Simulation summary

We ran r2SCAN on Al3Mo2Ti4 in No. 12 and found that its imaginary part of the interband dielectric function at 3 eV is 19 and its imaginary part of the interband dielectric function at 5 eV is 10.
We ran HSE06 on NH4RbBr2 in I41/amd and found that its calculated bandgap is 5.27 eV.
We ran r²SCAN+U+rVV10 on TiRb3Cl6 in No. 15 and found that its density of states effective mass for electrons is 8.7 m0, its effective density of states in the conduction band at 300 K is 6.4e+20 cm^-3, its energy of the next same-spin conduction band above the lowest conduction band is 0.00 eV, its ΔE from CBM to opposite-spin CBM is 0.61 eV, its m_h is 25 m0 and its DOS effective mass m*_DOS (holes) is 7.9 m0.
When Nb4GeB2P in P-6m2 is calculated with r2SCAN, the bulk modulus is 198 GPa.